* Sc5Ge3 (P6_3/mcm, no. 193): r2SCAN mass per unit volume 4.57 g cm⁻³, energy relative to competing phases -107 meV/atom, energy of cohesion 4.89 eV/atom, D(E_F) 0.55 per eV per atom
* TaRe(100) surface (Pm-3m, no. 221): r2SCAN specific surface energy 3.76 J/m2